First-principles data

| formula | space group | system | theory | remark | result |
|---|---|---|---|---|---|
| solid Zr(C14H14)Cl2 (C14H14 has SMILES c1c[cH-]c(C2CCC2c2ccc[cH-]2)c1) | - | molecular crystal, space group P21/c, 4 formula units per primitive cell | r²SCAN-D4//rev-vdW-DF2 | the same calculation in rev-vdW-DF2 missed its lab check on differences between like compounds | static sublimation energy without vibrational contributions 109.9 kJ mol⁻¹; latent heat of sublimation at 298 K, estimated by subtracting 2RT from the static energy 105.0 kJ mol⁻¹; D4 dispersion correction to the static sublimation energy 62.6 kJ mol⁻¹ |
| Ti on Cu's site in amorphous Cu50Ta50 | - | mean over sites | RPBE on r²SCAN geometries | not checked against measurements; a learned potential made the glass; some hops differ from the host atom's; only 2 sites gave a value; sites were chosen for an easy hop of the host's atom | vacancy binding energy, E_b, with a neighbouring Cu vacancy (positive if attractive) 0.46 eV |
| brookite TiO₂ supercell of 8 formula units with 2 Ti replaced by Lu and 1 O removed | - | lowest arrangement found, stress-free | LDA | the same calculation in r2SCAN+rVV10 missed its lab check; the brookite cell is partly reconstructed; these methods wrongly put other TiO2 phases below rutile; the brookite cell's phonons weren't tested | energy relative to rutile -153.0 meV per formula unit |
| the gas-phase reaction W(OH)5 → W(OH)4 + OH | - | - | a collision-limit estimate on ωB97M-V//PBE0-D3(BJ) | not checked against measurements | upper limit of log10 k∞ (k∞ in s⁻¹) at 200 °C -25.4; upper limit of log10 k∞ (k∞ in s⁻¹) at 300 °C -17.8; upper limit of log10 k∞ (k∞ in s⁻¹) at 400 °C -12.5 |
| gas-phase dissociative ionization e⁻ + AuMe(C2H4) → AuMe + C2H4⁺ + 2 e⁻ | - | - | CCSD(T)//ωB97X-D3(BJ) | not checked against measurements | E_th (thermochemical, 0 K) 11.61 eV |
| reactant complex of the gas-phase reaction MoH2Cp2 + Si(O)(OSiH3)2 → MoH(OSiH(OSiH3)2)Cp2 | - | singlet; second reactant: a molecular model of a silanone, which is an Si=O; surface modeled: silica | r²SCAN-D4//ωB97X-D3(BJ) | not checked against measurements | enthalpy change from the free reactants at 298 K -107.0 kJ mol⁻¹ |
| amorphous In-Ga-Zn-O (In:Ga:Zn = 2:2:1) | - | Ga atom (bonded to 4 O at 1.82 to 1.88 Å) (the higher in coupling of 2 such), defect-free, quenched sample 8 | r²SCAN | such values missed their lab check; a learned potential made the glass | quadrupole interaction constant C_Q of the ⁷¹Ga nucleus 18.3 MHz; electric-field-gradient (EFG) asymmetry η 0.52 |
| CF adsorbate on the (101) surface of α-cristobalite SiO₂ with a single silanol coverage of 4.9 per nm² | - | coverage 0.61 per nm², reacted: CHOF (with OH from the surface, on Si) | rev-vdW-DF2//r²SCAN+rVV10 | the same calculation in r2SCAN+rVV10 missed its lab check; other products may be lower | reactive chemisorption energy, gas-phase reference (negative = exothermic) -2.07 eV |
| aqueous cleavage of the Ge-H bond of GeH(GeH3)2-H (a cluster model of germanium) by water (helped by F⁻) | - | 3 further explicit waters, etchant at 1 mol/L, direct path with no adduct | B3LYP-D4/C-PCM | this method missed its lab check; ωB97M-V's barriers for Ge and SiGe are far above those from measured etch rates | rise in G at 25 °C evaluated between the same two points as the ωB97M-V barrier 158.4 kJ mol⁻¹ |
| (0001)-oriented hexagonal La₂O₃ with a hydroxyl-terminated surface carrying 10.0 OH sites per nm² | - | inhibitor layer of butanethiol (bound by BuSH + OH* → C4H9S* + H2O), 1.20 nm² cell | rev-vdW-DF2//r²SCAN+rVV10 | r2SCAN+rVV10 missed its lab check on layers' densities and losses; the slab has a lower form | reaction energy per added molecule from 5 to 5.8 per nm² 0.17 eV; reaction energy per added molecule from 5.8 to 6.7 per nm² 1.28 eV |
| chlorinated m-HfO₂(1̄11), terminal Cl 2.3 nm⁻², bridging Cl 6.9 nm⁻² | - | etch step *HfCl2 + HCl(g) → *HfCl2-Cl + H (on 1 O) (HCl splitting its H-Cl bond), at a site where one Hf atom starts bonded to O at 1.98, O at 2.03, O at 2.06, O at 2.17, O at 2.31, Cl at 2.42, Cl at 2.73 Å, 1.31 nm² cell | ωB97M-V//r²SCAN+rVV10 | not checked against measurements; includes the strain of a crowded layer | pre-reaction adsorption energy, negative for a bound state -0.28 eV; reaction energy relative to the separated reactants 1.80 eV |
| diamond cubic silicon | Fd3̄m | Li_Si, charge -1, 2 unpaired electrons, no free-carrier scattering, 1e20 defects/cm³ | HSE06 (partly with r²SCAN force constants) + T-matrix and Boltzmann transport | the same calculation in r2SCAN missed its lab check on dopants that give free carriers; leaves out scattering by the defect's spin or reorientation; rough, as its electronic state depends on the k-points; rough, as an atom is too loosely held to be harmonic | average phonon-defect scattering rate at 1 THz due to the mass difference only 0.014 ns⁻¹; average phonon-defect scattering rate at 1.5 THz due to the mass difference only 0.073 ns⁻¹; average phonon-defect scattering rate at 2 THz due to the mass difference only 0.24 ns⁻¹; average phonon-defect scattering rate at 3 THz due to the mass difference only 1.5 ns⁻¹; average phonon-defect scattering rate at 4 THz due to the mass difference only 8.3 ns⁻¹; average phonon-defect scattering rate at 6 THz due to the mass difference only 36 ns⁻¹ |
| O + La system (two neutral atoms in free space) | - | lowest electronic state found, relative to the separate atoms | scalar-relativistic PBE0 | not checked against measurements | pair interaction energy at an interatomic distance of 0.2 Å 8121.2 eV; pair interaction energy at an interatomic distance of 0.25 Å 4988.0 eV; pair interaction energy at an interatomic distance of 0.3 Å 3292.1 eV; pair interaction energy at an interatomic distance of 0.4 Å 1627.4 eV; pair interaction energy at an interatomic distance of 0.45 Å 1173.0 eV; pair interaction energy at an interatomic distance of 0.5 Å 859.9 eV |
| bcc Mo(110) roughened by a two-layer-high mound of about one monolayer of its own atoms | - | 112 Å² surface cell | PBEsol + Boltzmann transport | the same calculation in r2SCAN missed its lab check | degree of diffuse electron scattering, 1 - p (0 when purely specular) 0.774; Δρ·d per surface, thick-film limit, averaged over current directions 7.94 μΩ cm nm; thickness-normalized surface resistivity contribution, Δρ·t per surface, thick film, [001] current direction 9.09 μΩ cm nm; thickness-normalized surface resistivity contribution, Δρ·t per surface, thick film, [11̄0] current direction 6.77 μΩ cm nm |
| aqueous [WO(C4H4O5)(OH)2] | - | distorted octahedral, singlet, ligand bound by 1 alcohol O and 2 carboxyl O, protonated at carboxyl O; ligand, in any protonation state: L-malate | B3LYP-D4/C-PCM with no outer waters | - | highest harmonic vibrational frequency 3768 cm-1 |
| monoclinic P21/c ZrO₂ co-doped with Gd (12.5%) and Ta (12.5%) on the cation sublattice | - | stress-free, one quasi-random Zr24Gd4Ta4O64 cell | HSE06 on r²SCAN+rVV10 geometries | not checked against measurements; 4f levels left out | E_HOMO − E_HOMO(polar Pca2_1 phase), anion-aligned -0.04 eV; conduction band minimum relative to that of the polar Pca21 phase (aligned at the anions) -0.24 eV |
| NH* dissociation into H* and N* on C-covered Rh(111) (4.0 C atoms nm⁻²) | - | 1.01 nm² cell | rev-vdW-DF2 | - | breaking N-H bond distance at the TS 1.51 Å; magnitude of the imaginary vibrational wavenumber at the saddle point, slab kept rigid 1068 cm-1; net Bader charge on the adsorbate in the activated complex -0.51 e; zero-point energy correction to the forward activation energy -0.16 eV |
| wurtzite GaN with 16.7% La on the cation sublattice | - | (0001) film at +1% biaxial strain, one quasi-random Ga40La8N48 cell | GGA-PBEsol | the same calculation in r2SCAN+rVV10 missed its lab check | ε_∞ perpendicular to c 6.89; optical dielectric constant along the c-axis 6.92 |
| amorphous In-Ga-Zn-O (In:Ga:Zn = 5:1:6) | - | In atom (bonded to 6 O; 3.59 Å from the defect) at an O vacancy (charge 0; the missing O was bonded to 1 In and 3 Zn; nearest metals In at 1.5 Å, Zn at 1.8 Å, Zn at 1.9 Å, Zn at 2.6 Å and Zn at 3.0 Å) | r²SCAN | not checked against measurements; a learned potential made the glass; with the core hole its sign may differ | In 1s binding energy shift in the initial-state approximation, relative to the In mean in the pristine film -0.41 eV; ΔE_B(In 1s, initial state) with respect to the same site in the defect-free cell -0.07 eV |
| bcc Mo(110)/bcc Nb(110) (4 ML)/bcc Mo(110) trilayer | - | listed from the bottom up, strained by up to 3.1%, close-packed rows parallel | r²SCAN | an idealized interface | d_interlayer (Nb/top Mo) 2.28 Å; closest Nb–Mo contact distance between the Nb and the overlying Mo 2.78 Å |
| added oxygen atom in amorphous WN | - | in one cell, at the most stable site, with nearby atoms W 2.08, W 2.10, W 2.12, W 2.18 Å away, without zero-point energy | PBEsol on rescaled r²SCAN geometries | not checked against measurements; a learned potential made the glass | energy of solution per solute atom at the most favorable site with respect to gas-phase triplet O₂ -2.74 eV |
| amorphous In-Ga-Zn-O (In:Ga:Zn = 2:1:1) | - | defect-free | r²SCAN ΔSCF | such values missed their lab check; a learned potential made the glass | change in the mean binding-energy difference O 1s less In 3d (relative to crystalline In2O3, highest of 7 quenched samples) 0.09 eV; 1σ variation of the shift in mean ΔBE(O 1s − In 3d) across 7 quenched models 0.04 eV; change in the mean binding-energy difference O 1s less Zn 2p (relative to crystalline ZnO, mean over 7 quenched samples) -0.45 eV; change in the mean binding-energy difference O 1s less Zn 2p (relative to crystalline ZnO, lowest of 7 quenched samples) -0.56 eV; change in the mean binding-energy difference O 1s less Zn 2p (relative to crystalline ZnO, highest of 7 quenched samples) -0.26 eV; 1σ variation of the shift in mean ΔBE(O 1s − Zn 2p) across 7 quenched models 0.09 eV |
| amorphous In-Ga-O with In:Ga = 3:1 | - | In atom (bonded to 5 O; 3.79 Å from the defect) at interstitial H (charge +1; as a hydroxyl; nearest metals Ga at 2.4 Å, In at 2.5 Å, Ga at 2.5 Å, In at 2.6 Å and In at 3.3 Å) | LAK on r²SCAN geometries | such values missed their lab check, which had only other elements; a learned potential made the glass | nuclear quadrupole interaction constant C_Q(¹¹⁵In) -148 MHz |
| greenockite (cadmium sulfide) | - | Ge_S, with the pure elements as reservoirs | HSE | not checked against measurements | formation energy ΔE_f with the Fermi level at the center of the bandgap 4.16 eV; most stable charge state with the Fermi level at midgap 1 e; formation energy at the VBM for charge state +4 0.48 eV; formation energy at the VBM for charge state +2 2.02 eV; formation energy at the VBM for charge state +1 3.04 eV; formation energy at the VBM for charge state 0 4.23 eV |
| the aqueous cleavage of the W-O bond of WO2(OH)-OWO2OH (a cluster model of WO3) by H2PO4⁻ | - | 3 further explicit waters, etchant at 1 mol/L, a path on which the metal first binds the new group | r²SCAN-D4/SMD//B3LYP-D4 | this method missed its lab check; the change with temperature is unreliable; the metal has fewer neighbors than in many solids, so may react far more easily than its film; the metal may hold too few waters; ωB97M-V's barriers on metals are below measured ones; forms with a further bridge, which can be much lower, were left out | log10(k_Eyring/s⁻¹) per bond at 80 °C with 1 mol/L etchant 6.6; log10(k_Eyring/s⁻¹) per bond at 160 °C with 1 mol/L etchant 7.8 |
| pre-abstraction complex for WO₂Cl₂ + H → WO₂Cl + HCl (gas phase) | - | doublet | ωB97X-D3(BJ) | - | W–Cl distance (bond broken in the reaction) 2.25 Å; W-Cl Mayer bond order (bond broken by the reaction) 1.09; H-Cl internuclear distance for the bond formed in going from reactants to products 3.55 Å; Mayer bond order (MBO) of the H–Cl bond created during the reaction 0.00 |
| amorphous In-Ga-Zn-O (In:Ga:Zn = 1:1:4) | - | O atom (bonded to 1 In, 1 Ga and 1 Zn; 2.95 Å from the defect) at an O vacancy holding one H (charge -1; as H on metal; the missing O was bonded to 1 In and 2 Zn; nearest metals Zn at 1.9 Å, Zn at 1.9 Å, In at 2.5 Å, Zn at 3.0 Å and Ga at 3.1 Å) | r²SCAN | such values missed their lab check; a learned potential made the glass; metals trap two of the electrons, and in HSE06 such forms are almost never as stable as charge +1; includes a lasting rearrangement of the glass | ¹⁷O C_Q 5.34 MHz; electric-field-gradient (EFG) asymmetry η 0.24 |
| gaseous ICl | - | name: iodine monochloride | ωB97M-V without VV10//ωB97X-D3(BJ) | - | μ_tot 1.13 D |
| amorphous In-Ga-Zn-O (In:Ga:Zn = 4:2:3) | - | In atom (bonded to 5 O; to 6 O without the defect; 3.91 Å from the defect) at an O vacancy (charge 0; the missing O was bonded to 1 In, 1 Ga and 1 Zn; nearest metals In at 1.4 Å, Zn at 1.9 Å, Zn at 2.7 Å, Ga at 3.1 Å and In at 3.4 Å) | r²SCAN | not checked against measurements; a learned potential made the glass; with the core hole its sign may differ | In 1s binding energy shift in the initial-state approximation, relative to the In mean in the pristine film -0.13 eV; ΔE_B(In 1s, initial state) with respect to the same site in the defect-free cell -0.13 eV |
| reaction CH₂NH* → CH₂* + NH* on Al-terminated γ-TiAl(110) | - | - | RPBE//rev-vdW-DF2 | - | activation energy from the adsorbed reactant 0.71 eV; transition-state energy relative to the gas-phase reactant 0.00 eV |
| magnesium-doped ZrO₂ in the polar Pca2_1 phase, Mg on 3.12% of cation sites with compensating V_O on 1.56% of O sites | - | (111) film at -3% biaxial strain, one quasi-random Zr31MgO63 cell, single domain, axis 1 the long one and 3 along the polarization as counted from fluorite | LDA | not checked against measurements | out-of-plane d33,f of a substrate-clamped film -4.90 pm/V |
| MoO₂Br₂_ads → MoO₂Br_ads + Br_ads on silicon-terminated Mo₃Si(110) | - | - | r²SCAN+rVV10//rev-vdW-DF2 | this method puts whole depositions too far uphill | reaction energy E_rxn, non-interacting separate adsorbates 0.08 eV |